According to RPBE, PtPb in P63/mmc (remark: not checked against measurements) has a SF, summed over both spins of 28.3 Å⁻², an average Fermi velocity of 8.46 ×10⁵ m/s and a N(EF) of 0.557 states/(eV atom). At the LAK level, body-centered cubic Mg (remark: not checked against measurements; the lattice has imaginary phonons at 295 K in one or more functionals) shows a SF, summed over both spins of 33.2 Å⁻², an average Fermi velocity of 12.8 ×10⁵ m/s and a N(EF) of 0.378 states/(eV atom).